According to PBEsol, the tetragonal SnZr₂ (001) surface (I4/mmm) (t_film = 14.3 Å) has a work function φ of 3.68 eV. At the HSE06 level, the tetragonal HgP₂ (001) surface (P4₃2₁2) (t_film = 19.6 Å) shows a surface formation energy of 0.35 J/m^2. According to HSE12s, the orthorhombic SnAu₃Mg₂Sr₃ (010) surface (Amm2) (t_film = 6.7 Å) has a density of states N(E) averaged over approximately E_F ± 0.2 eV of 0.507 states/eV per atom. According to PBEsol, monoclinic TiCuCsSe₃ (P2₁/m) has a formation energy of -1.01 eV per atom. According to r²SCAN, the monoclinic Cd₃O₂S (010) surface (Cc) (t_film = 17.0 Å) has an E_vac − E_VBM of 6.18 eV. According to PET-OMat-S (machine-learned potential), a neutral zirconium antisite on the magnesium site in cubic ZnPdZrMg (F4̄3m) (32-atom supercell, elemental reference states) has an E_f of 0.71 eV. According to PBEsol, a lead substitutional on aluminum in AlNb₂C MAX phase (on 1 of 8 sublattice sites) has a density of states N(E) averaged over approximately E_F ± 0.4 eV of 0.373 states/eV per atom. According to PBEsol, tetragonal Fe₂TmSi₂ (I4/mmm) has a formation energy of -0.66 eV per atom. According to HSE06, the orthorhombic BaO₃ (010) surface (Aea2) (t_film = 7.1 Å) has an avg. NN distance r_NN of 1.727 Å, a film thickness (nucleus to nucleus) of 5.287 Å and a smallest interatomic separation of 1.418 Å. At the r2SCAN+rVV10 level, the rhombohedral NiPdF₆ (112̄0) surface (R3̄) (t_film = 4.9 Å) shows a conduction band minimum below the vacuum level of 7.44 eV. According to vdW-DF-cx, a (110) slab of Rh₈W (thickness ≈ 11 Å, indexed as {100} in the underlying cubic cell, Pt substituted for the outermost Rh) has a density of states N(E) averaged over approximately E_F ± 0.2 eV of 0.936 states/eV per atom. At the LDA level, monoclinic Al₃Ga₄ScN₈ (Cm) shows a computed max. energy gap near E_F of 2.854 eV and a computed E_gap (HOMO-LUMO) of 2.854 eV. At the HSE06 level, Cd5SSe4 (I-4) shows a formation energy of -0.77 eV per atom. According to AM05, the (010) surface of SnGeSeTe (R3m) (10.4 Å film) has an E_vac − E_VBM of 4.39 eV. At the HSE06 level, the monoclinic CuMg₃Sr (110) surface (P2₁/m) (t_film = 8.1 Å) (remark: doubtful: it includes the strain energy of another functional's geometry) shows a surface formation energy of 0.67 J/m^2. At the r²SCAN level, a neutral H interstitial in V5GaB2 (I4/mcm) (32-atom cell) shows a maximum atomic displacement in the host lattice of 0.028 Å. According to r²SCAN, a cadmium substitutional on calcium in tetragonal RuMnCaGe₂ (I4̄m2) (on 1 of 5 sublattice sites) has a lattice constant a of 4.046 Å, a c of 10.83 Å, an avg. dopant–NN distance (16 neighbors) of 3.254 Å and a relative change in mean atomic volume of -0.983 %. According to r²SCAN, monoclinic ScRb₂SbTe₄ (P2/m) has a formation energy of -1.05 eV per atom. At the r2SCAN+SOC level, tetragonal HfRb₄Te₄ (I4̄2m) shows an electron effective mass of 0.99 m_0. At the r²SCAN level, Ta6FeGa2 (P-62m) shows a density of 14.36 g/cm³, an avg. NN distance r_NN of 2.611 Å, a lattice constant a of 7.205 Å, a c of 3.294 Å and an average distance d_avg from Ga to the 9 nearest atoms of 2.737 Å. At the LDA level, Tl substituting for Al in V7Al (R-3m) (1 in 4) shows a density of states N(E) averaged over approximately E_F ± 0.4 eV of 1.292 states/eV per atom. According to r²SCAN, the tetragonal RuSr₂LiO₆ (100) surface (I4/m) (t_film = 8.2 Å) has an avg. NN distance r_NN of 1.984 Å and a smallest interatomic separation of 1.742 Å. According to r²SCAN, the (001) surface of Rb2CoF4 (I4/mmm) (6.8 Å film) has a surface formation energy of 0.16 J/m^2. At the MS-PBEl level, the monoclinic ordered Si₀.₅Ge₀.₅ (100) surface (C2) (3.5 Å slab, dangling bonds saturated with H) shows an E_vac − E_VBM of 6.02 eV. According to LDA, the (101) surface of CoNbGe2 (P4/nmm) (13.5 Å film) (remark: doubtful: it includes the strain energy of another functional's geometry) has a surface formation energy of 2.07 J/m^2. According to rSCAN, the orthorhombic LiNaTe (010) surface (Pnma) (t_film = 9.1 Å) has an E_vac − E_VBM of 4.86 eV. According to HSE06, a molybdenum substitutional on niobium in cation-ordered rock-salt NbLi₃O₄ (on 1 of 4 sublattice sites) (remark: doubtful: it includes the strain energy of another functional's geometry) has a substitution energy of 3.82 eV. At the r²SCAN level, a sheet of ReSeTe shows an E_vac − E_VBM of 5.06 eV. According to LDA, orthorhombic Al₆Pt₂CaSr (Amm2) (remark: doubtful: it includes the strain energy of another functional's geometry) has an energy of mixing ΔE_mix (reference states: SrPtAl₃ and CaPtAl₃, both in space group I4mm) of 2.351 meV per atom. At the r²SCAN level, a neutral gold vacancy (4-fold site) in tetragonal Ga₄Au₃PdY₂ (P4̄m2) (supercell size: 30 atoms) shows a mean outward displacement of first-shell atoms from the defect site of -0.529 Å and a maximum atomic displacement in the host lattice of 0.537 Å. According to r²SCAN, In substituting for Zn (5-fold site) in Ca2Pt4Zn3Sn (P-4m2) (1 in 12) has a density of states N(E) averaged over approximately E_F ± 0.4 eV of 0.343 states/eV per atom. According to r2SCAN+rVV10, a manganese substitutional on bismuth in alpha-Bi₂Te₃ (on 1 of 14 sublattice sites) has a cell spin magnetic moment of 4 μ_B and a maximum atom-resolved spin moment of 4.189 μ_B.